Calculated properties

* amorphous InGaZnO<sub>4</sub> with 6.9 OH/nm², reaction O-SiH2(NHtBu)* + H2O → O-SiH2(OH)* + tBuNH2 (co-reactant's ligand exchange; following O-H* + SiH2(NHtBu)2 → O-SiH2(NHtBu)* + tBuNH2; the grafted Si is bonded to one O of the surface), A = 1.16 nm² per surface cell: RPBE//r²SCAN+rVV10 (remark: not checked against measurements; one patch of a glass that a learned potential made) adsorption energy before reaction (negative if bound) -0.15 eV, reaction energy (from the separated reactants to the separated products) -0.71 eV, reaction energy (from the separated reactants to the adsorbed products, before desorption) -0.26 eV, desorption energy of the gaseous product -0.45 eV
* conversion of adsorbed WO<sub>2</sub>Cl<sub>2</sub> and adsorbed boron into adsorbed WO<sub>2</sub>Cl and adsorbed BCl on W(110): rev-vdW-DF2 W-Cl distance in the transition state (breaking bond) 2.96 Å, Cl-B distance in the transition state (forming bond) 2.28 Å, magnitude of the transition state's imaginary frequency (rigid slab) 205 cm-1, net Bader charge on the adsorbate in the transition state -1.97 e, zero-point correction to the forward barrier -0.01 eV